Q: What does r2SCAN+rVV10 give for tris(cyclopentadienyl)lanthanum adsorbed on a full inhibitor layer of aniline (bound by aniline → C6H6N* + ½ H2; 2.7 per nm²) on bare W(110) (1.48 nm² cell)?
A: The shortest distance from the molecule's La to an inhibitor's N is 3.00 Å, the height of the precursor's La above the undisturbed layer's top heavy atom is 0.6 Å and the net Bader charge of the adsorbed molecule is -0.03 e.